First-principles data

HSE06 on r²SCAN+rVV10 geometries gives an AbA BcB CaC AbA homostructure of 4 WS$_2$ monolayers (anions in capital letters, lowest plane first, electric field D/ε0 applied along the stacking axis, positive bottom to top, atoms not allowed to move) (remark: not checked against measurements) a computed E$_{CBM}$ − E$_{VBM}$ at -2 V/nm of 1.371 eV, a computed E$_{CBM}$ − E$_{VBM}$ at 0 V/nm of 1.672 eV and a computed E$_{CBM}$ − E$_{VBM}$ at 2 V/nm of 1.142 eV. r²SCAN+rVV10 predicts that an antiparallel bilayer of HfS2 in AbC AcB stacking (sites lettered from the bottom, anions in capitals, in an applied vertical field D/ε0, positive upward, atoms held fixed) (remark: not checked against measurements) has a computed E$_{CBM}$ − E$_{VBM}$ at -2 V/nm of 1.318 eV, a computed E$_{CBM}$ − E$_{VBM}$ at -1 V/nm of 1.448 eV, a computed E$_{CBM}$ − E$_{VBM}$ at -0.4 V/nm of 1.522 eV, a computed E$_{CBM}$ − E$_{VBM}$ at 0 V/nm of 1.562 eV, a computed E$_{CBM}$ − E$_{VBM}$ at 0.4 V/nm of 1.564 eV and a computed E$_{CBM}$ − E$_{VBM}$ at 1 V/nm of 1.502 eV. rev-vdW-DF2 predicts that bilayer ZrSe$_2$ (antiparallel, AbC AcB stacking) (anions in capital letters, lowest plane first, electric field D/ε0 applied along the stacking axis, positive bottom to top, atoms not allowed to move) (remark: not checked against measurements) has a computed E$_{CBM}$ − E$_{VBM}$ at -2 V/nm of 0.149 eV, a computed E$_{CBM}$ − E$_{VBM}$ at -1 V/nm of 0.236 eV, a computed E$_{CBM}$ − E$_{VBM}$ at -0.4 V/nm of 0.287 eV, a computed E$_{CBM}$ − E$_{VBM}$ at 0 V/nm of 0.318 eV, a computed E$_{CBM}$ − E$_{VBM}$ at 0.4 V/nm of 0.345 eV and a computed E$_{CBM}$ − E$_{VBM}$ at 1 V/nm of 0.364 eV. HSE06 on r²SCAN+rVV10 geometries gives a bilayer of α-In2Se3-type In2S3 (fourfold side down) on α-In2Se3-type In2S3 (fourfold side up) in AcBbA BcCaB stacking (sites lettered from the bottom, anions in capitals, in an applied vertical field D/ε0, positive upward, atoms held fixed) (remark: not checked against measurements) a computed E$_{CBM}$ − E$_{VBM}$ at -2 V/nm of 1.584 eV, a computed E$_{CBM}$ − E$_{VBM}$ at 0 V/nm of 1.845 eV and a computed E$_{CBM}$ − E$_{VBM}$ at 2 V/nm of 1.620 eV. HSE06 on r²SCAN+rVV10 geometries gives an antiparallel bilayer of SnS2 in AbC AcB stacking (sites lettered from the bottom, anions in capitals, in an applied vertical field D/ε0, positive upward, atoms held fixed) (remark: not checked against measurements) a computed E$_{CBM}$ − E$_{VBM}$ at -2 V/nm of 2.163 eV, a computed E$_{CBM}$ − E$_{VBM}$ at 0 V/nm of 2.334 eV and a computed E$_{CBM}$ − E$_{VBM}$ at 2 V/nm of 2.197 eV. HSE06 on r²SCAN+rVV10 geometries gives a parallel bilayer of MoSe2 on WSe2 in AbA CaC stacking (sites lettered from the bottom, anions in capitals, strained to a common lattice, in an applied vertical field D/ε0, positive upward, atoms held fixed) (remark: not checked against measurements) a computed E$_{CBM}$ − E$_{VBM}$ at -2 V/nm of 1.443 eV, a computed E$_{CBM}$ − E$_{VBM}$ at 0 V/nm of 1.657 eV and a computed E$_{CBM}$ − E$_{VBM}$ at 2 V/nm of 1.790 eV.